DFT results

- NASICON-type BaTi4(PO4)6: DFT-r2SCAN m* of holes parallel to the (001) plane 18 m₀, hole effective mass along the c axis 13 m₀